First-principles data

Formula, Symmetry, System, Functional, Remark, Mean transverse normal strain [%]
rhombohedral USn, R-3m, uniaxial [0001] strain of +0.8%, PBEsol, -, -0.137
Ru2NiAl3, P4/mmm, +1.6% uniaxial strain along [001], r2SCAN, -, -0.463
rhombohedral Mo₆Ni₇, R-3m, uniaxial [1-100] strain of +2%, r2SCAN, -, -0.674
GaAl4N2P3, I-4m2, +1% uniaxial strain along [001], HSE06, -, -0.315
epsilon-iron, -, uniaxial [1-100] strain of +3%, r2SCAN, -, -0.639
AlB2-type tantalum diboride, -, uniaxial [0001] strain of -0.5%, r2SCAN, -, 0.144
trigonal Ti₂SnS₃Se₃, P3m1, uniaxial [1-100] strain of -0.5%, r²SCAN+rVV10, -, 0.127
MgHf4N5, I4/m, -0.75% uniaxial strain along [001], r2SCAN, -, 0.130
rhombohedral PbSn₄S₅, R-3m, uniaxial [0001] strain of -1.2%, PBEsol, -, 0.425
CrV2WN4, P-6m2, +3% uniaxial strain along [0001], r2SCAN, -, -0.571
hexagonal V₄ZnC₂As, P-6m2, uniaxial [11-20] strain of +1.5%, r2SCAN, -, -0.363
rhombohedral SnSi₈C, R3m, uniaxial [11-20] strain of -0.8%, r2SCAN, -, 0.199
tetragonal CuPN₂, I-42d, uniaxial [001] strain of -2.4%, HSE06, -, 0.962
scheelite-type yttrium orthovanadate, I4₁/a, uniaxial [001] strain of -1.5%, HSE06, -, 0.413
2H-tungsten ditelluride, -, uniaxial [11-20] strain of +1.5%, r²SCAN+rVV10, -, -0.290
rhombohedral Ge₄Sb₂S₇, R-3m, uniaxial [1-100] strain of -3%, r²SCAN+rVV10, -, 0.846
TiPt8, I4/mmm, -1% uniaxial strain along [001], r2SCAN, -, 0.411
Nb4Ga3, P6/mmm, +1% uniaxial strain along [1-100], r2SCAN, -, -0.297
tetragonal In₂SbAs, P-4m2, uniaxial [110] strain of -1%, r2SCAN, -, 0.380
monoclinic PuGe₂, C2/c, uniaxial [001] strain of +1.5%, PBEsol, "doubtful: the cells may differ in a second way, such as a distortion that only some of them made, so their differences needn't come from the stated change", -0.593
rhombohedral thallium arsenic selenide, R3m, uniaxial [1-100] strain of +2.25%, PBEsol, -, -0.989
NbC, P-6m2, +1.6% uniaxial strain along [0001], r2SCAN, -, -0.339
tetragonal YC2, I4/mmm, -2% uniaxial strain along [110], r2SCAN, -, 0.285
delta′-NbN, P63/mmc, +3% uniaxial strain along [11-20], r2SCAN, -, -0.702
1T-niobium diselenide, P-3m1, uniaxial [11-20] strain of -1.2%, r²SCAN+D3(BJ), -, 0.264
rhombohedral Cd₂Hg₃S₅, R3m, uniaxial [1-100] strain of +2.4%, HSE06, -, -0.853
tetragonal yttrium platinum borocarbide, I4/mmm, uniaxial [001] strain of -1%, r2SCAN, -, 0.273
tetragonal Pb₄STe₃, P4/mmm, uniaxial [001] strain of -1%, HSE06, -, 0.057
CaNiN, P4/mmm, -1.6% uniaxial strain along [001], r2SCAN, -, 0.256
tetragonal Ir₄Rh₅Ni, P4/mmm, uniaxial [001] strain of -0.5%, r2SCAN, -, 0.154
tetragonal CsCd₄Bi₃, P4/mmm, uniaxial [110] strain of +2.4%, r2SCAN, -, -0.873
3R-copper aluminum oxide, -, uniaxial [0001] strain of +2%, HSE06, -, -0.397